IGZO in P2/m, vacancy–tungsten complex (v_{In}–W_{In}), ordered cation distribution, stable (not metastable) configuration for each charge state by HSE (remark: the supercell may bias an open shell's anisotropy; not checked against measurements) -> ε(+1/0) − E_VBM at ΔV/V = -1.5% (hydrostatic) 0.836 eV, ε(+1/0) − E_VBM at ΔV/V = +1.5% (hydrostatic) 0.907 eV, ε(+1/0) − E_VBM at -2% biaxial (001) strain 0.948 eV, ε(+1/0) − E_VBM at +2% biaxial (001) strain 0.780 eV, Fermi level above EV at which the stable charge state changes between +1 and 0, at -1% strain under uniaxial stress along [100] 0.888 eV, Fermi level above EV at which the stable charge state changes between +1 and 0, at +1% strain under uniaxial stress along [100] 0.853 eV